Calculated properties

| Compound | Symmetry | Case | Functional | Result |
|---|---|---|---|---|
| HfO7Sr3Ti | I4mm | +1.5% biaxial strain in the (110) plane | r2SCAN | strain energy 5.226 meV atom⁻¹; average in-plane stress (tensile positive) 4.136 GPa |
| CoRu2Sb | Fm-3m | +3% biaxial strain in the (111) plane | PBEsol | a 6.180 Å; D_calc 10.79 g/cm^3; mean nearest-neighbour distance 2.575 Å; shortest bond length from Ru to its first coordination sphere 2.566 Å; largest Ru–ligand distance in the first coordination shell 2.712 Å; relative change in the (111) interplanar spacing -2.175 % |
| MnSb4Se8 | R-3m | +2.4% biaxial strain in the (0001) plane | PBEsol+SOC | density of states within about 0.4 eV of the Fermi energy 0.419 states/eV per atom; highest spin magnetic moment among all atomic sites 3.741 Bohr magnetons; magnitude of the largest atomic orbital magnetic moment 0.029 Bohr magnetons |
| BaCaO12Sr2Ti2Zr2 | R3m | - | PBEsol | harmonic average of the effective mass of holes over crystal directions 1.349 m_e |
| Cs2TiF2Br4 | C2/m | - | PBEsol | onset of the high-absorption region (α ≥ 10/μm) 1.942 eV; reflectivity R(λ = 589 nm) 16.39 %; index of refraction n for 589 nm light 2.009; extinction coefficient κ (λ = 589 nm) 0.746; index of refraction n for 193 nm light 1.772; extinction coefficient κ (λ = 193 nm) 0.415 |
| TaNbPt4 | P-3m1 | - | PET-OMat-S (machine-learned potential) | E_f -0.29 eV atom⁻¹ |
| Ta2CrFeRu2 | C2/m | +4.5% uniaxial strain along [100], other dimensions held | PBEsol | total magnetic moment per atom 0.21 Bohr magnetons per atom |
| AgGaO2 (silver gallate) | Pna2_1 | -0.5% biaxial strain in the (100) plane | TM | average electron effective mass 0.23 m_e |